* wurtzite GaN (P63mc), Mo diffusing interstitially, path: the lowest for long-range travel within one plane, charge +2: hybrid DFT (HSE06) (remark: a rival form or path lies close; the supercell may bias an open shell's anisotropy; a loosely converged saddle; not checked against measurements) slope of the migration barrier with tensile biaxial strain in the (001) plane -35 meV/%, slope of the migration barrier with tensile strain under uniaxial stress along [100] (minimum over orientations) -49 meV/%, slope of the migration barrier with tensile strain under uniaxial stress along [100] (maximum over orientations) 20 meV/%
* sinoite (Si2N2O), Ag diffusing interstitially, path: the lowest for long-range travel along one line, charge 0: DFT (r2SCAN) (remark: the supercell may bias an open shell's anisotropy; not checked against measurements) slope of the migration barrier with tensile biaxial strain in the (001) plane -53 meV/%, slope of the migration barrier with tensile strain under uniaxial stress along [100] -7 meV/%
* cubic Sc2O3, Mn diffusing interstitially, path: the lowest for long-range travel, charge +3: DFT (r2SCAN) (remark: a rival form or path lies close; the supercell may bias an open shell's anisotropy; not checked against measurements) slope of the migration barrier with tensile biaxial strain in the (001) plane (minimum over orientations) -235 meV/%, slope of the migration barrier with tensile biaxial strain in the (001) plane (maximum over orientations) 39 meV/%, slope of the migration barrier with tensile strain under uniaxial stress along [110] (minimum over orientations) -170 meV/%, slope of the migration barrier with tensile strain under uniaxial stress along [110] (maximum over orientations) 50 meV/%
* HfSiO4 (I41/amd), Co diffusing interstitially, path: the lowest for long-range travel along one line, charge 0: hybrid DFT (HSE06) (remark: a rival form or path lies close; the supercell may bias an open shell's anisotropy; not checked against measurements) slope of the migration barrier with tensile biaxial strain in the (001) plane -42 meV/%, slope of the migration barrier with tensile strain under uniaxial stress along [100] (minimum over orientations) -23 meV/%, slope of the migration barrier with tensile strain under uniaxial stress along [100] (maximum over orientations) -18 meV/%